PBEsol on HSE06 geometries gives interstitial Hf in diamond cubic Si (Fd-3m) (charge +1, spin 3/2, about Td symmetry, nucleus: Si with 4 Si at 2.36 Å, 8.06 Å from the atom with the most spin, mean of 24 alike) (remark: the isotropic part lacks core polarization) a ²⁹Si isotropic hyperfine coupling constant of -3.14 MHz and a ²⁹Si dipolar hyperfine coupling T (A∥ = a_iso + 2T) of -0.09 MHz.